Calculated properties

- cubic HfPbO3: MS2 average electron effective mass 0.26 m_e
- ordered SnS1.25Se0.5Te0.25 (Cm), (001) plane strained biaxially by +1.5%: DFT (LDA) density of states N(E) averaged over approximately E_F ± 0.4 eV 0.149 states/eV per atom, E_strain 2.849 meV/atom, mean biaxial stress (tension positive) 1.277 GPa
- ordered In0.5Ga0.5Se (P-3m1): PBE+D3(BJ) hole effective mass (harmonic mean over directions) 0.139 m_e, shear modulus (VRH average) 16.01 GPa, aggregate Young's modulus Y (VRH) 40.38 GPa, elastic stiffness constant C11 73.91 GPa, elastic stiffness constant C12 22.40 GPa
- 2H-AlCuO2 (P63/mmc), (0001) plane strained biaxially by -2.4%: DFT (r2SCAN) lowest optical-branch frequency at the BZ center (negative for an imaginary mode) 77.66 cm^-1
- CdCl2 (R-3m): PBE+D3(BJ) average electron effective mass 0.38 m_e
- L10 ZnPd (P4/mmm), on the lattice of FePd: WC density of states N(E) averaged over approximately E_F ± 0.2 eV 0.268 states/eV per atom, ⟨v_F⟩ 10.43 10⁵ m/s
- YInSi2O7 (C2): PET-OMat-S (machine-learned potential) average volume per atom 13 Å³/atom
- Co6MoTa (P4/mmm), (001) plane strained biaxially by +4.5%: DFT (PBE) average volume per atom 12 Å³/atom